Q: What does rev-vdW-DF2 give for Ir(CH2CHCH2)(CH2CHCH) adsorbed on Al/Ir-terminated IrAl(110) precovered with 5.9 AlCl per nm² (1.02 nm² cell) (remark: the layer rearranges into a higher form than its reference, and a lower one may exist; an adsorbed state may be short-lived)?
A: The minimum bond length from adsorbed-species iridium to surface aluminum is 2.61 angstrom, the shortest adsorbate-surface Ir-Ir bond length is 2.85 angstrom, the minimum bond length from adsorbed-species carbon to surface iridium is 2.08 angstrom, the longest Ir–C bond in the adsorbed species is 2.26 angstrom and the maximum C-C bond length within the adsorbate is 1.47 angstrom.